barium lead hafnium oxide Ba4PbHf5O15 (P4/mmm), in the Ba4PbTi5O15 lattice; r2SCAN; theoretical minimum vertical band gap: 4.532 eV
scandium lead tantalum oxide ScPb2TaO6 (Amm2), under biaxial strain of +4.5% in the (100) plane; PBE; maximum distance from Sc to its first-shell neighbors: 2.339 Å; strain along the (100) plane normal: -2.929 %